At the vdW-DF3-opt1 level, a (10-10)-oriented surface of Ca5Pb3Zn (P6_3/mcm) (8.1 Å slab) (remark: doubtful: it includes the strain energy of another functional's geometry) shows a surface formation energy of 0.86 J m-2.
At the HSE06 hybrid DFT level, a (101)-oriented surface of CuHf4P (P4/mcc) (4.0 Å slab) (remark: doubtful: it includes the strain energy of another functional's geometry) shows a surface formation energy of 1.85 J m-2.
At the DFT (PBEsol) level, a (10-10)-oriented surface of Ru3V (P6_3/mmc) (4.7 Å slab) shows a surface formation energy of 2.80 J m-2.
At the HISS+SOC level, a (11-20)-oriented surface of ordered Cd0.2Zn0.8Se0.8Te0.2 (R3m) (6.1 Å slab) (remark: doubtful: it includes the strain energy of another functional's geometry) shows a surface formation energy of 0.33 J m-2.
According to DFT (PBEsol), the (001) surface of Cd3O2Cl2 (P21/c) (11.9 Å film) has a surface formation energy of 0.60 J m-2.
At the MACE-MPA-0 (machine-learned potential) level, the (110) surface of VPd2Ag (P4/mmm) (5.9 Å film) shows a surface formation energy of 1.46 J m-2.
According to DFT-LDA, a (001)-oriented surface of PtPu (Cmcm) (12.7 Å slab) (remark: doubtful: it includes the strain energy of another functional's geometry) has a surface formation energy of 1.56 J m-2.
According to PET-MAD-S 1.6 (machine-learned potential), a (10-11)-oriented surface of Cu6Pt (R-3m) (3.5 Å slab) has a surface formation energy of 1.70 J m-2.
According to PET-OMat-S (machine-learned potential), a (111)-oriented surface of CHf2Ru6 (Fm-3m) (4.6 Å slab) has a surface formation energy of 2.22 J m-2.
At the PET-MAD-S 1.6 (machine-learned potential) level, the (010) surface of Cd2Hg3STe4 (Cm) (4.5 Å film) shows a surface formation energy of 0.18 J m-2.
According to MACE-MPA-0 (machine-learned potential), a (010)-oriented surface of O4Sr2Zr (Pbam) (5.1 Å slab) has a surface formation energy of 1.13 J m-2.
According to DFT (PBEsol), a (10-11)-oriented surface of AgBiSn (R-3m) (11.5 Å slab) has a surface formation energy of 0.49 J m-2.
According to HSE06 hybrid DFT, a (110)-oriented surface of IrMnNbRu (F-43m) (8.7 Å slab) (remark: doubtful: it includes the strain energy of another functional's geometry) has a surface formation energy of 2.72 J m-2.
According to DFT (PBEsol), a (110)-oriented surface of MnP-type PdSi (4.4 Å slab) has a surface formation energy of 1.63 J m-2.
According to r²SCAN+rVV10, a (10-10)-oriented surface of At3CsK2 (P-3m1) (9.0 Å slab) has a surface formation energy of 0.32 J m-2.
According to PET-OMat-S (machine-learned potential), a (100)-oriented surface of Br6Cs2HgPt (I4/mmm) (15.6 Å slab) has a surface formation energy of 0.08 J m-2.
At the HISS level, a (010)-oriented surface of ClHK2O (P2_1/m) (8.3 Å slab) (remark: doubtful: it includes the strain energy of another functional's geometry) shows a surface formation energy of 0.27 J m-2.
According to DFT-LDA, a (100)-oriented surface of CoMnZn2 (I4/mmm) (3.6 Å slab) (remark: doubtful: it includes the strain energy of another functional's geometry) has a surface formation energy of 2.51 J m-2.
According to HSE03+SOC, a (110)-oriented surface of CsLiPbSe2 (C2/m) (8.6 Å slab) (remark: doubtful: it includes the strain energy of another functional's geometry) has a surface formation energy of 0.20 J m-2.
According to r2SCAN meta-GGA, a (100)-oriented surface of Au3Pt (I4/mmm) (6.2 Å slab) has a surface formation energy of 1.34 J m-2.
At the DFT (PBEsol) level, a (11-20)-oriented surface of BaGa2Pd2Y (P-3m1) (4.5 Å slab) shows a surface formation energy of 1.06 J m-2.
According to HSE06 hybrid DFT, a (010)-oriented surface of AgHgIS (P2_12_12_1) (7.6 Å slab) has a surface formation energy of 0.08 J m-2.
At the SG4 level, the (0001) surface of Ca2RuZn6 (P-3m1) (17.4 Å film) (remark: doubtful: it includes the strain energy of another functional's geometry) shows a surface formation energy of 0.96 J m-2.
According to MEAM (force field), a (001)-oriented surface of PdV (P4/nmm) (5.9 Å slab) has a surface formation energy of 2.45 J m-2.
At the MS1 level, the (010) surface of Mg2Zn2Se3Te (Cm) (4.2 Å film) (remark: doubtful: it includes the strain energy of another functional's geometry) shows a surface formation energy of 0.31 J m-2.
At the HSE06 hybrid DFT level, a (11-20)-oriented surface of GePdPt (P3m1) (8.1 Å slab) (remark: doubtful: it includes the strain energy of another functional's geometry) shows a surface formation energy of 1.44 J m-2.
At the WC level, the (010) surface of Ca2PdAu (P21/m) (4.5 Å film) (remark: doubtful: it includes the strain energy of another functional's geometry) shows a surface formation energy of 1.03 J m-2.
According to HSE06 hybrid DFT, the (11-20) surface of CoPtGe4 (R-3m) (8.1 Å film) (remark: doubtful: it includes the strain energy of another functional's geometry) has a surface formation energy of 1.13 J m-2.
According to DFT (PBEsol), a (001)-oriented surface of InPt8 (I4/mmm) (3.9 Å slab) has a surface formation energy of 2.05 J m-2.
At the MACE-MPA-0 (machine-learned potential) level, a (100)-oriented surface of AuOY (P4/nmm) (5.7 Å slab) shows a surface formation energy of 0.96 J m-2.
At the MACE-MPA-0 (machine-learned potential) level, a (11-20)-oriented surface of C3Nb3Ti (R3m) (6.2 Å slab) shows a surface formation energy of 2.70 J m-2.
According to r2SCAN meta-GGA, the (010) surface of Sc2InN3 (C2/c) (4.8 Å film) has a surface formation energy of 2.46 J m-2.